First-principles data

| Formula | Space group | Functional | ΔE_mix vs. Pmm2 YGa3N4 and Pmm2 YGa3As4 [meV atom⁻¹] |
|---|---|---|---|
| orthorhombic YGa3As2N2 | No. 25 | PET-MAD-S 1.6 (machine-learned potential) | 131.1 |